crystal; space group; case; theory; ionization potential (IP) [eV]
Sb₄S₃Te₃; -; ultrathin sheet; GGA-PBE; 5.3
HfZrO₄ (010); Pc; 15.1 Å film; DFT-LDA; 7.2